Computed values

formula; symmetry; system; method; remark; result
cubic In2O3; -; magnesium incorporated on the indium sublattice paired with aluminum incorporated on the indium sublattice (Mg_In–Al_In), charge 0, spin 1/2, on the In site with 6 O at a mean 2.18 Å and the In site with 6 O at a mean 2.19 Å, about C1 symmetry, nucleus: In with 6 O at 2.13 to 2.35 Å, 2.35 Å from the atom with the most spin; PBEsol on HSE06 geometries; a lower, rearranged state exists; "C_Q(¹¹⁵In) 167 MHz; Voronoi spin population of the atom -0.004 electrons"
InGaZnO4; P2/m; Re on Ga's site, Ga and Zn ordered in rows, charge +2, spin 1, about Cs symmetry, nucleus: In with 6 O at 2.15 to 2.31 Å, 3.69 Å from the atom with the most spin; HSE06 hybrid DFT; -; "C_Q(¹¹⁵In) 219 MHz; η 0.49; Voronoi spin population of the atom 0.005 electrons; s-orbital spin population in the atom's PAW sphere 0.002 electrons; spin-up minus spin-down p occupation in the atom's PAW sphere 0.002 electrons; atomic d spin population ρ_d (PAW sphere) 0.001 electrons"